A 2D sheet of CuTeSeCl in P21/c (2L) was studied in MS1, where its E_vac − E_CBM equals 4.1 eV.
The (100) surface of BeZnS2 in Pna21 (9.3 Å thick layer) was studied in LDA, where its E_vac − E_CBM equals 3.4 eV.
Within PBEsol, the (100) surface of Mg3SnSe4 in I-42m (6.1 Å thick layer) is found to have an E_vac − E_CBM of 4.1 eV.
The (11-20) surface of CsYbS2 in R-3m (7.9 Å thick layer) was studied in HSE06 (remark: 4f levels left out), where its E_vac − E_CBM equals 1.4 eV.
The (010) surface of Ba2CaS3 in Immm (12.3 Å film) was studied in HSE06, where its E_vac − E_CBM equals 1.7 eV.
A sheet of AcFBrI was studied in PBEsol (remark: doubtful), where its E_vac − E_CBM equals 3.1 eV.
A 2D sheet of Mg2Al2S2Se3 in P-3m1 (1 monolayer) was studied in LDA, where its E_vac − E_CBM equals 3.3 eV.
Within r2SCAN, the (110) surface of Pb2CdSeTe2 in C2/m (4.2 Å thick layer) is found to have an E_vac − E_CBM of 3.2 eV.